According to HSE06, hexagonal scandium aluminate in P6_3cm has a calculated Eg of 6.35 eV.